Computed values

According to DFT-r2SCAN, Mn₄Fe₁₁Ga₅ in No. 83 has a density of 7.86 g/cm³, an energy above competing phases of 22 meV/atom, a cohesive energy of 4.03 eV/atom and a states at Fermi level of 0.57 per eV per atom. At the DFT-r2SCAN level, Be3Sc2S6 in P2/m shows a density of 2.62 g/cm³, an energy above competing phases of 184 meV/atom and a cohesive energy of 4.86 eV/atom. At the DFT-r2SCAN level, RbY2F7 in Cmmm shows a density of 3.82 g/cm³, an energy above competing phases of 25 meV/atom and a cohesive energy of 5.70 eV/atom. At the r²SCAN+U+rVV10 level, Rb₂MnCl₅ in No. 129 shows a density of 2.86 g/cm³ and an energy above competing phases of 25 meV/atom. According to r²SCAN+U, KV₃O₆ in No. 1 has a density of 3.33 g/cm³ and an energy above competing phases of 66 meV/atom. According to DFT-PBE, Heusler MgNi₂Sn has a density of 7.33 g/cm³, an energy above competing phases of -29 meV/atom, a cohesive energy of 3.81 eV/atom and a states at Fermi level of 0.51 per eV per atom. At the DFT-r2SCAN level, Sr4CuO5 in P21/m shows a density of 5.08 g/cm³, an energy above competing phases of 115 meV/atom and a cohesive energy of 4.99 eV/atom. At the r²SCAN+U+rVV10 level, KNiCl3 in R-3c shows a density of 3.09 g/cm³ and an energy above competing phases of 34 meV/atom. At the DFT-r2SCAN level, HfZrZn2 in Fm-3m shows a density of 9.24 g/cm³, an energy above competing phases of 18 meV/atom, a cohesive energy of 4.03 eV/atom and a states at Fermi level of 0.18 per eV per atom. At the DFT-r2SCAN level, Ag₂CuO₄ in No. 83 shows a density of 5.57 g/cm³, an energy above competing phases of 112 meV/atom, a cohesive energy of 3.23 eV/atom and a states at Fermi level of 0.43 per eV per atom. At the r²SCAN+rVV10 level, InAlBr4 in I41/a shows a density of 3.91 g/cm³, an energy above competing phases of 20 meV/atom and a cohesive energy of 3.15 eV/atom. At the DFT-r2SCAN level, Rb₂Zn₂O₃ in No. 12 shows a density of 5.06 g/cm³, an energy above competing phases of 12 meV/atom and a cohesive energy of 3.35 eV/atom.